monoclinic ZrMoSe₄ (Cm), isolated sheet, number of layers: 2 / r2SCAN+D3(BJ) (remark: doubtful) / electron affinity 5.7 eV
orthorhombic CsH₂I(100) (Pmmn), 10.8 Å thick layer / r2SCAN+rVV10 / electron affinity 0.8 eV
orthorhombic ordered MoS₁.₅Se₀.₅ (Pmc2₁), isolated sheet, number of layers: 4 / N12-SX (remark: doubtful) / electron affinity 5.3 eV
tetragonal LiAgMoO₄(100) (I4̄), 12.6 Å thick layer / r²SCAN / electron affinity 4.0 eV
tetragonal Zn₂OS(110) (I4̄2d), 8.7 Å thick layer / rMS-RPBEl / electron affinity 3.8 eV
double perovskite Ca₂AlTaO₆(010), 8.1 Å thick layer / r2SCAN+rVV10 / electron affinity 2.5 eV
monoclinic Al₂Te₃(010) (Cc), 12.7 Å thick layer / LAK / electron affinity 3.7 eV
BiSb5SeTe8 (Cm), sheet, 1 layer / mBEEF (remark: doubtful) / electron affinity 4.5 eV
LiCaSn (P-6m2), (11-20) surface, 9.7 Å film / WC / electron affinity 3.0 eV
double perovskite La₂NiPtO₆(010), 11.3 Å thick layer / HSE12s / electron affinity 4.9 eV
Cr2HfVN4 (R3m), (11-20) surface, 4.5 Å film / r²SCAN (remark: doubtful) / electron affinity 3.8 eV
GeBiSbTe4 (Pm), sheet, 1 layer / rev-vdW-DF2 (remark: doubtful) / electron affinity 5.0 eV
tetragonal ZnIn₂SnSb₄(100) (I4̄2m), 16.0 Å thick layer / LDA / electron affinity 4.6 eV
InGa3N2Sb2 (Cm), (010) surface, 9.5 Å film / r2SCAN+SOC / electron affinity 4.2 eV
orthorhombic CsPbBr₃(100) (Cmcm), 8.9 Å thick layer / HISS+SOC / electron affinity 3.2 eV
Zn2TaN3 (Cmc21), (100) surface, 9.7 Å film / SCAN+rVV10 / electron affinity 3.2 eV
SiAs₂, isolated sheet / r²SCAN / electron affinity 3.8 eV
InCl₃, isolated sheet / MGGAC / electron affinity 3.7 eV
hexagonal Na₃Ba₃PBi₂(101̄0) (P6̄2m), 14.5 Å thick layer / r²SCAN / electron affinity 2.3 eV
monoclinic Pb₂CdO₂Cl₂ (C2/m), isolated sheet, number of layers: 2 / LAK / electron affinity 2.8 eV
HgAsP (P3m1), (11-20) surface, 5.2 Å film / GGA-PBEsol / electron affinity 3.8 eV
Cs2RbAsF6 (Fm-3m), (110) surface, 6.6 Å film / optB88-vdW / electron affinity 1.6 eV
Rb2SiF6 (Fm-3m), (110) surface, 8.9 Å film / optB88-vdW / electron affinity 1.3 eV
orthorhombic Fr₄RbBr₅(100) (Immm), 10.2 Å thick layer / HSEsol / electron affinity 1.5 eV
tetragonal RaCrS₂(001) (P4/nmm), 9.1 Å thick layer / HSE (remark: doubtful) / electron affinity 2.5 eV
monoclinic Cd₂ZnS₂Te(010) (Cm), 4.1 Å thick layer / GGA-PBEsol / electron affinity 3.5 eV
monoclinic BaPdO₃(100) (C2/m), 9.7 Å thick layer / HSE / electron affinity 1.6 eV
SrV3O8 (C2/m), (100) surface, 4.3 Å film / HSE (remark: doubtful: differences from other cells or methods may come from unequal k-meshes, smearings or other settings) / electron affinity 5.3 eV
CoPSe (P21/c), (100) surface, 16.6 Å film / r²SCAN / electron affinity 4.7 eV
trigonal BaNbRhO₆(112̄0) (P312), 5.3 Å thick layer / LDA / electron affinity 5.4 eV
monoclinic ordered PtSe₁.₈Te₀.₂ (Cm), isolated sheet, layer number N = 1 / r2SCAN+D3(BJ) (remark: doubtful) / electron affinity 4.4 eV
monoclinic TlCuBiCl₆(100) (C2), 10.4 Å thick layer / GAM / electron affinity 6.5 eV